TiN(001)/a-SiO2/TiN(001) MIM structure with 1.7 added oxygen atoms per nm², Si atom (bonded to 1 H at 1.50 Å and 3 O at 1.60 to 1.71 Å; bonded to the added H; 2.6 Å into the amorphous SiO2 from the electrode's outer plane) at H on O's site (2.0 Å into the amorphous SiO2 from the electrode's outer plane) in a stack
functional: LAK ΔSCF on r²SCAN geometries
remark: atoms' shifts narrowly missed their lab check; one small model of the interface; the oxide's binding energies are probably too high
Si 2p core-electron binding energy (CEBE) from the Fermi level, with one-line calibration to experiment: 103.15 eV